Calculated properties

Within GGA-PBEsol, ordered ZrSe0.25S0.75 [I4mm] is found to have a calculated E_gap of 0.0 eV.